TASK predicts that C_Si near the SiO$_{2}$/4H-SiC polar-face interfaces (model 3) (interface 1, 4H-SiC (0001) (Si face)/amorphous SiO$_{2}$, d = 4.1 Å into the SiO$_{2}$, site bonded to 4 O atoms) (remark: one site in one model; one charge is only metastable; includes a wider rearrangement of the stack; the same calculation in HSE06 missed its lab check) has a trap energy E$_{T}$ − E$_{V}$ for the +1/0 transition, with E$_{V}$ of 4H-SiC of -1.74 eV.